{"formula": "NbWMn4", "sg": "F-43m", "xc": "r²SCAN", "computed band gap [eV]": 0.00}
{"formula": "Mg2CrBi", "sg": "P4/nmm", "xc": "r²SCAN+rVV10", "density [g cm⁻³]": 5.54, "energy relative to the most stable decomposition products [meV per atom]": 319, "cohesive energy [eV atom⁻¹]": 2.36, "D(EF) [per eV per atom]": 0.42}
{"formula": "MgGeBi2 (100) surface", "sg": "I-42d", "xc": "r²SCAN+rVV10", "surface formation energy [J m⁻²]": 0.54}
{"formula": "Cs3CdO2(NO3)", "sg": "P-1", "xc": "r²SCAN", "cell volume per atom [A^3/atom]": 22.6}